Calculations on SnTiPb2O6 (#123) with DFT (LDA) yield a lowest Γ-point phonon frequency excluding acoustic modes (imaginary reported as negative) of -182.3 1/cm.
Calculations on Zn7HgSe4S4 (#6) (+2% equibiaxial strain in (001)) with PET-MAD-S 1.6 (machine-learned potential) yield an elastic strain energy of 6.763 meV per atom and an average of the two in-plane principal stresses (tension taken as positive) of 2.414 GPa.
Calculations on Al3P2Sb (#156) with hybrid DFT (HSE06) yield a theoretical electronic band gap of 0.89 eV.
With DFT-PBE, we obtain for thiospinel Rh2CuS4 (remark: doubtful) a mean density of states in a window of roughly ±0.4 eV centred on E_F of 0.507 states/eV per atom.
Calculations on Al3PAs2 (#156) with HSE03 yield a theoretical electronic band gap of 1.88 eV.
With RPBE, we obtain for TiSi (#65) a mean density of states in a window of roughly ±0.2 eV centred on E_F of 0.595 states/eV per atom.
Calculations on GeC2O6 (#21) with MACE-MPA-0 (machine-learned potential) yield a lowest Γ-point phonon frequency excluding acoustic modes (imaginary reported as negative) of -340.6 1/cm.
With DFT-PBE, we obtain for Zr2SrBaO6 (#123) a density of 5.644 g/cm³, a mean nearest-neighbour distance of 2.265 angstrom, a unit-cell edge length a of 4.200 angstrom, a cell parameter along the c axis of 8.398 angstrom and a shortest interatomic distance involving Zr of 2.073 angstrom.